[DFT (r2SCAN)] Sc2ZnSn2 in P4/mbm, tetragonal: reflectance dip wavelength = 720 nm, reflectance at the local minimum of the reflection spectrum = 50 %